Computed values

When ScNiSn (space group P63mc) is calculated with WC (remark: doubtful: it includes the strain energy of another functional's geometry), the formation energy from the elements is -0.7 eV/atom.
We ran mBEEF on Ag1 In1 Se4 Si1 (space group I-4, no. 82) and found that its formation energy from the elements is -0.5 eV/atom.
We ran OFR2 on Nb6PtSn (space group Pm-3) and found that its formation energy from the elements is -0.3 eV/atom.
When AlB3PNAs2 (space group Cm) is calculated with r2SCAN, the formation energy from the elements is 0.0 eV/atom.
We ran PET-OMat-S (machine-learned potential) on Zn2SeTe (space group P4/mmm) and found that its formation energy from the elements is -0.3 eV/atom.
When HfV2N3 (space group P-6m2) is calculated with BEEF-vdW, the formation energy from the elements is -1.1 eV/atom.
When CdP2 (space group I4122) is calculated with SCAN (remark: doubtful: it includes the strain energy of another functional's geometry), the formation energy from the elements is -0.2 eV/atom.
We ran r2SCAN on Hf1 O8 Ti3 (space group P2/m, no. 10) and found that its formation energy from the elements is -3.4 eV/atom.
When Ga5 N3 Sb2 (space group R3m, no. 160) is calculated with r2SCAN, the formation energy from the elements is -0.2 eV/atom.
When Bi1 S2 Sc3 Te4 (space group R3m, no. 160) is calculated with rVV10, the formation energy from the elements is -1.1 eV/atom.
We ran PET-OMat-S (machine-learned potential) on Al1 Ga1 In2 S4 (space group P1, no. 1) and found that its formation energy from the elements is -0.7 eV/atom.
We ran r2SCAN on Ag1 Al2 Cu1 O4 (space group P-6m2, no. 187) and found that its formation energy from the elements is -2.2 eV/atom.
We ran HSE06 on C1 Si1 Ta2 (space group Pmn21, no. 31) and found that its formation energy from the elements is -0.4 eV/atom.
We ran PBEsol on Cd4Zn2Se5Te (space group Cm) and found that its formation energy from the elements is -0.5 eV/atom.
We ran HSE06 on Mg2PtPd (space group Cmmm) and found that its formation energy from the elements is -0.9 eV/atom.
When Mo1 Si8 V1 W2 (space group Pmmm, no. 47) is calculated with r2SCAN+D3(BJ), the formation energy from the elements is -0.4 eV/atom.
We ran HSE06 on HfMoB4 (space group P6/mmm) (remark: doubtful: it includes the strain energy of another functional's geometry) and found that its formation energy from the elements is -0.7 eV/atom.
We ran PBEsol on H2 I1 K1 S1 (space group Pmma, no. 51) and found that its formation energy from the elements is -0.7 eV/atom.
We ran PBEsol on B2 O4 Pt1 (space group C2/c, no. 15) and found that its formation energy from the elements is -1.6 eV/atom.
When C1 Si1 (3C, F-43m) is measured, the formation enthalpy is -62.7 kJ/mol (298 K). We ran r2SCAN on C1 Si1 (space group Ama2, no. 40) and found that its formation energy from the elements is 0.8 eV/atom.
When In3 Sr1 (space group R-3m, no. 166) is calculated with PBEsol, the formation energy from the elements is -0.3 eV/atom.
We ran MS0 on Ge1 Ir1 Mg1 Sc1 (space group F-43m, no. 216) and found that its formation energy from the elements is -0.5 eV/atom.
When C1 N3 Nb4 (space group Fmm2, no. 42) is calculated with rev-vdW-DF2 (remark: doubtful: it includes the strain energy of another functional's geometry), the formation energy from the elements is -1.1 eV/atom.
When Ag3 Pd1 Zr4 (space group P4/mmm, no. 123) is calculated with AM05 (remark: doubtful: it includes the strain energy of another functional's geometry), the formation energy from the elements is -0.2 eV/atom.